Computed values

Q: What does r2SCAN give for juangodoyite CuNa2C2O6?
A: The calculated maximum gap around the Fermi energy is 2.807 eV and the calculated occupied-unoccupied gap is 1.527 eV.

Task: estimate the r2SCAN+D3(BJ) result for neutral antisite P on the As sublattice (site 2 of 3) in Al5GaP3As3 (space group Pm) (periodic cell with 24 atoms).
Answer: calculated maximum gap around the Fermi energy 1.781 eV and calculated occupied-unoccupied gap 1.781 eV

Q: What does mBJ give for Fe substituting for Al (site 1 of 2) in Al2CaO4 (space group P2_1/m) (1-in-8 replacement)?
A: The calculated maximum gap around the Fermi energy is 1.679 eV and the calculated occupied-unoccupied gap is 1.679 eV.

Task: estimate the HSE06 result for Cd substituting for vanadium in beta-V2BaP4O14 (1-in-4 replacement) (remark: doubtful).
Answer: calculated maximum gap around the Fermi energy 2.141 eV

Task: estimate the DD-r2SCANH result for a neutral I-site vacancy (site 3 of 4) in MoI3 (space group Pmmn) (periodic cell with 32 atoms).
Answer: calculated maximum gap around the Fermi energy 1.597 eV, calculated occupied-unoccupied gap 1.597 eV, total spin moment ms of the cell 1 μB and max. atomic spin moment ms 2.688 μB

Task: estimate the LC-ωPBE result for black P (space group Cmce).
Answer: calculated maximum gap around the Fermi energy 4.705 eV and calculated occupied-unoccupied gap 4.705 eV
Experiment gives it a band gap of 0.3 eV (black phosphorus, direct).

Q: What does r2SCAN give for Sc substituting for Ca in SnY2CaO6 (space group R3) (1-in-4 replacement)?
A: The calculated maximum gap around the Fermi energy is 3.910 eV and the calculated occupied-unoccupied gap is 0.000 eV.

Q: What does r2SCAN give for N substituting for P (site 1 of 2) in Ga3Al2P2As3 (space group Cm) (1 in 6)?
A: The calculated maximum gap around the Fermi energy is 1.333 eV and the calculated occupied-unoccupied gap is 1.333 eV.

Task: estimate the r2SCAN result for Dy substituting for Lu in pyrochlore Sn2Lu2O7 (1-in-8 replacement) (remark: doubtful).
Answer: calculated maximum gap around the Fermi energy 1.452 eV

Task: estimate the HSE06 result for In substituting for Ge (site 1 of 6) in ordered Sn0.2Ge0.6Si0.2 (space group Cm) (1-in-18 replacement).
Answer: calculated maximum gap around the Fermi energy 0.517 eV and calculated occupied-unoccupied gap 0.000 eV

Q: What does HSEsol give for Cl substituting for N in Cu3N (space group Pm-3m) (1 in 8)?
A: The calculated maximum gap around the Fermi energy is 0.869 eV and the calculated occupied-unoccupied gap is 0.869 eV.
As measured, undoped Cu3N (anti-ReO3, Pm-3m) has an optical gap of 1.92 eV (UV-vis absorption).

Task: estimate the PBEsol result for Ag2TeS2Se (space group Cc).
Answer: calculated maximum gap around the Fermi energy 0.797 eV and calculated occupied-unoccupied gap 0.797 eV